Calculated properties

Crystal; Space group; Method; Result
Sc4GaBiO; Cmcm; r²SCAN; "6s-projected electron count per Bi site in the occupied bands 1.6; Bi 6s-band center vs. EF (occupied states) -12.05 eV; 6p-projected electron count per Bi site in the occupied bands 3.9; Bi 6p-band center vs. EF (occupied states) -3.58 eV; 2p-projected electron count per O site in the occupied bands 4.9; O 2p-band center vs. EF (occupied states) -6.80 eV"
Ni4Au2Ge7; C2/m; r²SCAN; "4p-projected electron count per Ge site in the occupied bands 2.8; Ge 4p-band center vs. EF (occupied states) -4.23 eV"